We ran optB88-vdW//r2SCAN+rVV10 on the reaction Ru(EtCp)(dmpd) → Ru(dmpd)* + EtCp* (Ru(EtCp)(dmpd) = (2,4-dimethylpentadienyl)(ethylcyclopentadienyl)ruthenium) at a full inhibitor layer of ethanol (bound by EtOH → C2H5O* + ½ H2; 6.7 per nm²), less one molecule per cell, on TiN(100) (clean surface) (in-plane cell area 1.78 nm²) (remark: not checked against measurements; a surface atom is drawn up, over an unknown barrier; from a constrained structure, not a true saddle; its electronic state is in doubt) and found that its apparent barrier (transition state vs. separated reactants) is 3.51 eV, its activation barrier from the adsorbed state is 4.42 eV and its TS energy on the inhibited surface relative to that on the uninhibited surface, each at its best site is 3.32 eV.
We ran r2SCAN on r2SCAN+rVV10 geometries on a surface N atom (bonded to 4 Al; 2.5 Å below the surface's top heavy atom; one of 12 alike) of AlN(0001) with 75% NH2 and 25% NH3 on the top-layer Al sites (remark: the slab has an unscreened polarization field) and found that its ground-state partial charge on N from Bader analysis is -2.40 e, its N Bader charge (core-hole state, incl. hole charge) is -1.76 e and its initial-state N 1s CLS range over like atoms (max − min) is 0.09 eV.
When rhenium at the silicon position in quartz (silicon dioxide) (P3221, trigonal) (most stable geometry for each charge state) is calculated with HSE06 (remark: not checked against measurements), the transition level ε(0/+1) measured from the VBM is 3.81 eV, the pressure derivative of the (+1/0) level position above the valence-band maximum is 44 meV/GPa and the ∂(E_CBM − ε(+1/0))/∂P is 61 meV/GPa.
When gaseous Y(iPr-fmd)2 (name: bis(N,N'-diisopropylformamidinato)yttrium) is calculated with ωB97M-V without VV10//ωB97X-D3(BJ) (remark: not checked against measurements), the rotationally averaged electronic polarisability in the static limit is 43.7 Å^3.
We ran ωB97M(2)//PBE0-D3(BJ) on the gas-phase reaction LiEt → LiH + C2H4 (remark: not checked against measurements) and found that its reaction enthalpy at 298 K is 83.1 kJ mol⁻¹.
When one NO molecule in borophosphosilicate glass with a 3:2:14 molar ratio of boron to phosphorus to silicon (model composition Si28B6P4O75) (at the bottleneck of one simulation cell, in a ring of 5 Si, 3 B, 2 P and 10 O atoms, centered 1.93 Å from the nearest atom of the unperturbed glass, shortest contact N–O 2.33 Å) is calculated with rev-vdW-DF2 on r2SCAN+rVV10 geometries (remark: not checked against measurements; the glass is a bond-switching model; the search can miss sites where the gas takes an electron or reacts), the permeation activation energy EP (maximum along the most favorable pathway through the glass, measured from the free gas) is 0.90 eV and the percolation barrier for diffusion through the glass, measured from the deepest site is 1.22 eV.
When an adlayer of cod on Al-terminated θ-CuAl2(001) (1.46 nm² cell, cod: 1,5-cyclooctadiene) is calculated with optB88-vdW//rev-vdW-DF2 (remark: not checked against measurements), the mean adsorption energy per adsorbate at 0.7 per nm² (negative values mean binding) is -1.37 eV and the mean adsorption energy per adsorbate at 2.7 per nm² (negative values mean binding) is -1.58 eV.
When a Ga atom (neighbours O at 1.82, 1.87 and 1.90 Å; H at 1.73 Å; nearest metal Ga at 2.59 Å; 1.63 Å from the defect) at an O vacancy holding one H (charge 0; as H on metal; the missing O was bonded to 2 Ga and 1 Zn; nearest metals Ga at 1.6 Å, Ga at 1.9 Å, Zn at 2.2 Å, Ga at 3.2 Å and Ga at 3.3 Å) in amorphous In-Ga-Zn oxide (In:Ga:Zn = 1:3:2) is calculated with r²SCAN (remark: a learned potential made the glass; this form is never the stable one in HSE06), the s contribution to the local spin moment in the PAW sphere is 0.008 electrons, the p-orbital spin population in the atom's PAW sphere is 0.027 electrons and the net spin of d character in the atom's projector augmented-wave sphere is 0.023 electrons.
When a Ga atom (bonded to 4 O; 3.24 Å from the defect) at an O vacancy holding one H (charge +1; as H on metal; the missing O was bonded to 2 In, 1 Ga and 1 Zn; nearest metals Zn at 2.1 Å, Ga at 2.2 Å, In at 2.6 Å, In at 2.7 Å and Ga at 3.3 Å) in reduced-density amorphous InGaZnO4 (ρ = 4.75 g cm⁻³) is calculated with LAK on r2SCAN geometries (remark: such values missed their lab check; a learned potential made the glass), the nuclear quadrupole coupling constant C_Q of ⁷¹Ga is -18.0 MHz.
We ran rev-vdW-DF2//r2SCAN+rVV10 on tetrakis(dimethylamido)hafnium adsorbed on a full inhibitor layer of CF3COOH (bound by CF3COOH → C2O2F3* + ½ H2; 6.1 per nm²), less one molecule per cell, on bare Cu(111) (1.48 nm² cell) (remark: not checked against measurements) and found that its molecular E_ads, negative for exothermic adsorption is -0.80 eV.
We ran G0W0 from r2SCAN + r2SCAN relaxation energies on copper at the hafnium position in hafnium dioxide (Pca21, orthorhombic) (remark: less sure for a partly filled d or f shell; the carriers may be the host's own; a charge may not be stable; the host's gap may be too narrow; not converged with the cell's size; not checked against measurements) and found that its transition level ε(+3/+4) measured from the VBM is 0.12 eV.
When gaseous Hf(NEt2)4 (name: tetrakis(diethylamido)hafnium) is calculated with binary-encounter-Bethe (BEB) theory on Hartree-Fock orbitals with an ωB97M-V threshold (remark: not checked against measurements; Hartree-Fock's electronic state may differ from DFT's), the total cross section for ionization by electron impact at 50 eV is 51.8 Å², the total cross section for ionization by electron impact at 70 eV is 55.3 Å², the total cross section for ionization by electron impact at 100 eV is 54.2 Å², the total cross section for ionization by electron impact at 200 eV is 43.2 Å², the total cross section for ionization by electron impact at 500 eV is 25.4 Å² and the total cross section for ionization by electron impact at 1000 eV is 15.4 Å².